Computed values

DFT-r2SCAN predicts that La<sub>3</sub>AlTe<sub>6</sub> (space group Cmc2<sub>1</sub>) has a lattice thermal conductivity along a at 300 K by the Boltzmann equation in r2SCAN of 1.49 W/(m K), a lattice thermal conductivity along b at 300 K by the Boltzmann equation in r2SCAN of 1.20 W/(m K), a lattice thermal conductivity along c at 300 K by the Boltzmann equation in r2SCAN of 1.50 W/(m K), a free path beyond which half of the heat is carried at 300 K by the Boltzmann equation in r2SCAN of 47.6 nm, a mean lattice thermal conductivity with one isotope of each element at 300 K by the Boltzmann equation in r2SCAN of 1.41 W/(m K) and a share of the heat-carrying phonons' scattering that is by four-phonon collisions at 300 K by the Boltzmann equation in r2SCAN of 6.0 %.
r2SCAN+rVV10 predicts that BaY2Se4 (space group Pnma) has a lattice thermal conductivity along a at 300 K by the Boltzmann equation in r2SCAN of 1.84 W/(m K), a lattice thermal conductivity along b at 300 K by the Boltzmann equation in r2SCAN of 4.08 W/(m K), a lattice thermal conductivity along c at 300 K by the Boltzmann equation in r2SCAN of 1.90 W/(m K), a free path beyond which half of the heat is carried at 300 K by the Boltzmann equation in r2SCAN of 24.6 nm, a mean lattice thermal conductivity with one isotope of each element at 300 K by the Boltzmann equation in r2SCAN of 2.65 W/(m K) and a share of the heat-carrying phonons' scattering that is by four-phonon collisions at 300 K by the Boltzmann equation in r2SCAN of 7.2 %.
DFT-r2SCAN predicts that Mg<sub>4</sub>Te<sub>3</sub>S (space group Pmm2) has a lattice thermal conductivity along a at 300 K by the Boltzmann equation in r2SCAN of 10.22 W/(m K), a lattice thermal conductivity along b at 300 K by the Boltzmann equation in r2SCAN of 7.82 W/(m K), a lattice thermal conductivity along c at 300 K by the Boltzmann equation in r2SCAN of 7.62 W/(m K), a free path beyond which half of the heat is carried at 300 K by the Boltzmann equation in r2SCAN of 102.1 nm, a mean lattice thermal conductivity with one isotope of each element at 300 K by the Boltzmann equation in r2SCAN of 8.97 W/(m K) and a share of the heat-carrying phonons' scattering that is by four-phonon collisions at 300 K by the Boltzmann equation in r2SCAN of 12.9 %.
DFT-r2SCAN gives Mg<sub>3</sub>ZnO<sub>4</sub> (space group Pmn2<sub>1</sub>) a lattice thermal conductivity along a at 300 K by the Boltzmann equation in r2SCAN of 29.02 W/(m K), a lattice thermal conductivity along b at 300 K by the Boltzmann equation in r2SCAN of 27.03 W/(m K), a lattice thermal conductivity along c at 300 K by the Boltzmann equation in r2SCAN of 35.85 W/(m K), a free path beyond which half of the heat is carried at 300 K by the Boltzmann equation in r2SCAN of 97.6 nm, a mean lattice thermal conductivity with one isotope of each element at 300 K by the Boltzmann equation in r2SCAN of 32.72 W/(m K) and a share of the heat-carrying phonons' scattering that is by four-phonon collisions at 300 K by the Boltzmann equation in r2SCAN of 4.1 %.